| Compound | Symmetry | Method | Remark | Energy advantage of parallel spin alignment over the best alternative arrangement [meV per magnetic atom] |
|---|---|---|---|---|
| BaFeN3 | Cmcm | r2SCAN meta-GGA | - | -415.7 |
| Co₄RhIr intermetallic | P4/mmm | r2SCAN meta-GGA | - | 115 |
| Mn₃TaO₈ (manganese tantalum oxide) | P1 | HSE06 hybrid DFT | the magnetic order is undecided | -12 |
| MnFeNi₂B₄ (manganese iron nickel boride) | Pmm2 | r2SCAN meta-GGA | - | 10 |
| Bi₃Co₂NbO₉ (bismuth cobalt niobium oxide) | P2₁/c | r2SCAN+U | - | -29 |
| Y₃Cu₈MgO₁₆ (yttrium copper magnesium oxide) | P1 | r2SCAN+U | the magnetic order is undecided | 0.0 |
| Mg₄NiO₅ (magnesium nickel oxide) | R3̄m | r2SCAN+U | the magnetic order is undecided | -53 |
| NbCo | Pm-3m | r2SCAN meta-GGA | - | 55 |
| Fe₂CrWN₄ (iron chromium tungsten nitride) | Cmcm | r2SCAN meta-GGA | - | -222 |
| K₃Na₃MgMn₁₂Ga₄As₁₂Te₄ | P3̄m1 | r2SCAN meta-GGA | - | -278 |